| crystal | space group | case | functional | remark | isotropic ²⁷Al hyperfine coupling a [MHz] | axial ²⁷Al hyperfine coupling b (A∥ = a + 2b) [MHz] |
|---|---|---|---|---|---|---|
| wurtzite AlN | P63mc | Co on Al's site, charge -2, spin 1, about C1 symmetry, nucleus: Al with 4 N at 1.88 to 1.89 Å, 5.02 Å from the atom with the most spin | DD-PBE0 on HSE06 geometries | the isotropic part lacks core polarization | 2.88 | 0.36 |
| θ-alumina | C2/m, no. 12 | Mg(Al)-Ga(Al) pair, charge 0, spin 1/2, on the Al site with 4 O at a mean 1.77 Å and the Al site with 6 O at a mean 1.93 Å, about C1 symmetry, nucleus: Al with 4 O at 1.73 to 1.82 Å, 1.82 Å from the atom with the most spin | DD-PBE0 on HSE06 geometries | HSE06, which gave the structure, may spread the hole too far; the isotropic part lacks core polarization | -23.3 | 1.38 |